| compound | space group | system | theory | remark | result |
|---|---|---|---|---|---|
| Y2GeSiO7 | Pm | +2% biaxial strain in the (001) plane | DFT-PBE | - | E(ε) − E(0) 6.119 meV atom⁻¹; mean in-plane normal stress in the tension-positive convention 3.581 GPa |
| tetragonal HfTi2BaO6 | #123 | - | DFT (r2SCAN) | - | cell parameter a 3.926 angstrom; cell length c 7.687 angstrom; calculated density 7.114 g/cm^3; average nearest-neighbor distance 2.073 angstrom; minimum first-shell distance around O 1.833 angstrom; first-shell O bond distance (max.) 2.011 angstrom |
| rhombohedral ZrNi3Cs2F12 | #166 | - | DFT-PBE | doubtful | electron effective mass 3.37 m0 |
| orthorhombic NbZr3O8 | #25 | - | SevenNet-0 (machine-learned potential) | - | GH 46.04 GPa; E_Hill 124.6 GPa |
| hexagonal InAg | #187 | -1% (11-20) biaxial strain | DFT-PBEsol | - | electronic density of states near the Fermi level (within about 0.2 eV) 0.288 states/eV per atom; ⟨vF⟩ 11.12 10⁵ m/s; mean in-plane normal stress in the tension-positive convention -1.006 GPa |
| HfGe3O8 | Immm | - | DFT-PBEsol | doubtful: it includes the strain energy of another functional's geometry | ΔHf -2.12 eV/atom |
| Nb3TaO8 | Cmmm | - | SevenNet-0 (machine-learned potential) | - | V/N 12.2 A^3/atom |
| monoclinic Ni3PtSiGe3 | #6 | -2.4% (001) biaxial strain | DFT-PBEsol | - | electronic density of states near the Fermi level (within about 0.2 eV) 0.366 states/eV per atom; E(ε) − E(0) 12.59 meV atom⁻¹; mean in-plane normal stress in the tension-positive convention -6.125 GPa |